formula  case  theory  remark  result
SiCl2 on H-terminated Si(111), all top-layer Si dangling bonds capped by H  coverage 0.87 per nm², intact  RPBE-D3//r²SCAN+rVV10  not checked against measurements  electronic adsorption energy ΔE_ads, exothermic negative -0.40 eV
F_i point defect near the interface of a-Al2O3 on a-InGaZnO4  0.2 Å into the amorphous Al2O3 from interface 1, bonded to 2 Al at charge +1, bonded to 3 Al at charge -1  HSE06  one site in one model; includes a wider rearrangement of the stack; involves a charge at which the stack's own anions bond to each other; the defect moves or rebonds away from this site; this method missed its lab check  (+1/-1) charge transition level above the VBM of amorphous InGaZnO4 1.17 eV; separation between the amorphous InGaZnO4 conduction-band edge and the +1/-1 trap level, EC − Et 1.45 eV; (+1/-1) charge transition level above the VBM of amorphous Al2O3 0.79 eV; separation between the amorphous Al2O3 conduction-band edge and the +1/-1 trap level, EC − Et 4.65 eV
hydroxylated In2O3 (bixbyite) (111), 3.4 bridging OH/nm^2  reaction OH* + HCOOH → O2CH* + H2O (surface group's replacement), 1.78 nm² cell  RPBE//r²SCAN+rVV10  not checked against measurements; no saddle was found; the barrier from the intact adsorbed state is unknown; the product isn't quite the equation's  overall energy barrier including desorption (largest rise from any state to a later one) 0.06 eV
Si28B6P4O75 glass (a borophosphosilicate with Si, B and P in the atomic proportions 14:3:2)  reaction P=O + HCl → P(Cl)-OH of one molecule with one P=O bond, at one 1.45 Å bond picked as typical, with the attacked P bonded to O at 1.45, O at 1.57, O at 1.57 and O at 1.58 Å, and the double bond's O to 1 P, before the molecule comes  r²SCAN+rVV10  the glass is a bond-switching model  QTAIM charge of the attacked P center 3.76 e; net Bader charge on the double-bond oxygen -1.46 e